Simulation summary

We ran r2SCAN meta-GGA on CsRbTe (P4/nmm) (-1.5% biaxial strain in the (001) plane) (remark: without LO-TO splitting) and found that its highest-frequency Γ mode without LO–TO splitting is 84 1/cm.

When Au6 Hg2 Pt3 Zn1 (Cmm2, #35) (+2% biaxial strain in the (100) plane) is calculated with GGA-PBEsol, the lowest Γ-point phonon frequency excluding acoustic modes (imaginary reported as negative) is 37.58 1/cm.

When O4 Sc2 Zn1 (Fd-3m, #227) is calculated with mBJ, the computed Eg^dir is 4.830 eV.

When N4 Nb1 V3 (I4/mmm, #139) is calculated with r2SCAN meta-GGA, the density of electronic states g(E) within roughly 0.2 eV on either side of the Fermi level is 0.785 states/eV per atom.